According to DD-PBE0 on HSE06 geometries, an Oᵢ-Sn_Ga pair in IGZO in P2/m (Ga and Zn ordered in rows, charge 0, spin 1/2, about C1 symmetry, nucleus: In with 6 O at 2.14 to 2.22 Å, 4.04 Å from the atom with the most spin) (remark: this charge is never the stable one; the isotropic part lacks core polarization) has an A_iso(¹¹⁵In) of -19.5 MHz and an axial hyperfine parameter b for indium-115 (with A∥ = a + 2b) of 1.51 MHz.
At the PBEsol on HSE06 geometries level, the point defect Ni_In in c-indium(III) oxide (charge 0, spin 1/2, on the In site with 6 O at a mean 2.18 Å, about Ci symmetry, nucleus: In with 6 O at 2.14 to 2.27 Å, 3.3 Å from the atom with the most spin, mean of 2 alike) (remark: the isotropic part lacks core polarization) shows an A_iso(¹¹⁵In) of -23.5 MHz and an axial hyperfine parameter b for indium-115 (with A∥ = a + 2b) of 0.68 MHz.